Simulation summary

Calculations on Al_{Zn}-Li_{Zn} in InGaZnO4 [P2/m, #10] (Ga and Zn ordered in rows, charge +1, spin 1/2, about C1 symmetry, nucleus: In with 6 O at 2.15 to 2.26 Å, 3.12 Å from the atom with the most spin) with DFT-HSE06 yield a NQCC of ¹¹⁵In of 206 MHz, a η_EFG of 0.54, an atomic spin population (Voronoi partitioning) of -0.003 electrons, a s contribution to the site's PAW-sphere spin magnetisation of -0.001 electrons and an atomic p spin population ρp (PAW sphere) of -0.002 electrons.

With HSE06 ΔSCF on r²SCAN+rVV10 geometries, we obtain for a surface Hf atom (bonded to 6 O, and to F of the adsorbate; 3.7 Å below the adsorbate-free surface's top heavy atom) beside intact adsorbed SiF4 on F-terminated amorphous HfO2 (6.7 F nm⁻²) (adsorption density 0.84 nm⁻²) (remark: its lab check passed, but had no case like this; one small patch, and a learned potential made the glass; the surface is metastable, as it has a lower form; a bond of the surface opens; less sure for a transition metal in a compound) a Hf 4f7/2 binding energy shift relative to the substrate peak of 0.40 eV.